La2Zn5Sn [P21/m], Ba substituting for La (15-fold site), 1 in 8 by GGA-PBEsol -> energy of substitution 1.26 eV